Computed values

According to r2SCAN, Hf substituting for Cr in Cr3Si in Pm-3n (1 in 24) has a substitution energy of 1.07 eV. According to HSE12s, the Pt_Co defect in Ta2CoSi2 in #12 (1 in 6) has a density of states N(E) averaged over approximately EF ± 0.4 eV of 0.307 states/eV per atom. According to PBEsol, Mg2Zn3S2O3 in #1 has a total (electronic + ionic) dielectric constant of 9.1. At the r2SCAN level, an AuAgIn4(1 0 1) slab in #123 (15.1 Å film) shows a density of states N(E) averaged over approximately EF ± 0.2 eV of 0.412 states/eV per atom. At the PBEsol level, ordered Cd0.2Hg0.4Zn0.4Se in #44 shows a lowest q = 0 optical phonon frequency ν_opt (minus sign if imaginary) of 16.80 cm-1. According to r2SCAN+D4, KHBrI in #6 has a calculated maximum bandgap in the neighbourhood of the Fermi energy of 4.439 eV and a calculated energy gap between occupied and unoccupied states of 4.439 eV. According to HSE12, a Pd5Ag4Zn(1 1 0) slab in #123 (6.0 Å film) has a calculated band gap of 0.00 eV. According to PBEsol, the (0001) surface of Ni3Fe in P63/mmc (6.0 Å film) (remark: doubtful) has a spin polarisation in the vicinity of the Fermi level of -59.50 %.